DFT results

| Formula | Symmetry | Case | Theory | Remark | Result | measured |
|---|---|---|---|---|---|---|
| WCo2Ni | P4/mmm | +2.4% uniaxial strain along [001] | PBEsol | - | mean magnitude of the group velocity on the Fermi surface 2.395 10⁵ m/s; strain-induced change in total energy 5.588 meV atom⁻¹; uniaxial stress (tension positive) 6.653 GPa | - |
| Ni3Al | I4/mmm | - | r²SCAN | - | mean magnitude of the group velocity on the Fermi surface 1.797 10⁵ m/s; Hill shear modulus 73.93 GPa; E_VRH 197.7 GPa; elastic constant C11 276.3 GPa; elastic constant C12 138.5 GPa; elastic constant C13 190.4 GPa | Ni3Al (Pm-3m): Young's modulus = 203.1 GPa (polycrystal, 298 K); Ni3Al (γ', Pm-3m): shear modulus = 77 GPa (polycrystalline average) |
| InAs | P-6m2 | - | mBEEF | doubtful | mean magnitude of the group velocity on the Fermi surface 10.13 10⁵ m/s | - |
| HfN | P63/mmc | -1.5% uniaxial strain along [0001] | MS-PBEl | doubtful | mean magnitude of the group velocity on the Fermi surface 5.214 10⁵ m/s | - |
| Sc2ZrPd | P4/mmm | -1% biaxial strain in the (001) plane | TASK | - | mean magnitude of the group velocity on the Fermi surface 3.275 10⁵ m/s | - |
| alpha-Ta2C | P-3m1 | -1.5% biaxial strain in the (10-10) plane | r²SCAN | doubtful | mean magnitude of the group velocity on the Fermi surface 4.538 10⁵ m/s | - |